Calculated properties

| crystal | symmetry | functional | calculated band gap [eV] |
|---|---|---|---|
| Li2PdF3Cl | Amm2, orthorhombic | DFT-HSE06 | 2.13 |